rhombohedral CaAl2P2 [No. 166] was studied in r²SCAN+rVV10, where its theoretical band gap equals 0.4 eV.
KBaScF6 [Imm2] was studied in DFT-r2SCAN, where its formation energy equals -3.9 eV per atom.
Within PBEsol, at 300 K with vibrations, rhombohedral MoZn9 [No. 166] is found to have a volume at 300 K with vibrations by PBEsol of 14.30 Å³ per atom.
Within isotropic Eliashberg theory in PBEsol, rhombohedral LaAgAl2 [No. 166] is found to have a superconducting temperature by isotropic Eliashberg theory of 1.7 K.